Computed values

Q: What does rev-vdW-DF2 give for gaseous Zr2(C8H20N2Si)4 (C8H20N2Si has SMILES CC(C)[N-][Si](C)(C)[N-]C(C)C) (from the P21/c structure with 4 formula units per primitive unit cell)?
A: The electric dipole moment is 0.07 D, the d_avg(Zr–N) is 2.202 Å and the mean bridged Zr-Zr distance is 3.550 Å.

Q: What does HSE06 hybrid DFT give for a Si dangling bond (backed by two O and one Si) with added SH near the interface of SiO2 on Si0.75Ge0.25(110) strained to Si (at a depth of 1.4 Å in amorphous SiO₂ from interface 1) (remark: one site in one model; the site was built around H, so may be tight; a lower structure may be missing; its depth differs with its charge; not checked against measurements)?
A: The passivation reaction energy (negative if exothermic) exchanging atoms with orthorhombic S8 and H2 molecules (Fermi level at mid-gap of Si0.75Ge0.25) is -1.62 eV and the passivation reaction energy (negative if exothermic) from H₂S, releasing 1/2 H₂, Fermi level at mid-gap of Si₀.₇₅Ge₀.₂₅ is -1.20 eV.

Q: What does rev-vdW-DF2 give for the band of the Si-N stretch of NH2 bonded to Si (mixed with the motion of the slab's own bonds; the lower in wavenumber of 2 such; one mode per cell) at the reacting site after the step N-H* + Hf(NEtMe)4 → N-Hf(NEtMe)3* + HNEtMe on β-Si₃N₄(0001) covered with NH₂ (6.0 nm⁻²) and NH (6.0 nm⁻²) (1.5 nm² supercell) (remark: such values missed their lab check in r2SCAN+rVV10; the product may have lower forms; less sure, as it couples to atoms that were held)?
A: The wave number (harmonic) is 784 cm-1.

Q: What does ωB97X-D3(BJ) give for the activated complex in the gas-phase protolytic reaction between SiH(CH₃)₂(OH) and H₂O that yields SiH(CH₃)(OH)₂ and CH₄ (along the singlet reaction coordinate)?
A: The bond-breaking Si···C distance is 2.18 Å, the Si-C Mayer bond order (breaking bond) is 0.66, the bond-breaking H···O distance is 1.22 Å, the H-O Mayer bond order (breaking bond) is 0.44, the length of the forming Si–O bond is 1.89 Å and the Mayer bond order (MBO) of the Si–O bond being formed is 0.69.